When Ti3Pt4Si4 (C2/m, monoclinic) is calculated with PBEsol+DMFT, the largest lasting moment of a d shell in the paramagnet is 0.359 μB and the largest instantaneous moment of a d shell is 1.663 μB.